Compound & Symmetry & Theory & Energy of mixing from Sr2N2Cl and Ba2N2Cl in the C2/c structure [meV/atom] \\
\hline
SrBa$_3$N$_4$Cl$_2$ & P1 & DFT-HSE06 & 7.108 \\